Computed values

Task: estimate the BEEF-vdW result for Y4AuAsSe2 [Imma] (remark: doubtful: it includes the strain energy of another functional's geometry).
Answer: energy relative to the ordered P2/m structure 27.02 meV per atom

Q: What does HSE06 give for SrCaSnGeSe4 [P-1]?
A: The energy relative to the ordered P2/m structure is -22.16 meV per atom.

Q: What does r2SCAN give for Ba4GeTeIBr [Imma] (Imma ordering, 100% unlike pairs)?
A: The energy relative to the ordered P2/m structure is 4.251 meV per atom.

Q: What does PBEsol give for PbSn2HgSe4 [Imma] (Imma ordering, 46% unlike pairs)?
A: The energy relative to the ordered P2/m structure is 0.009 meV per atom.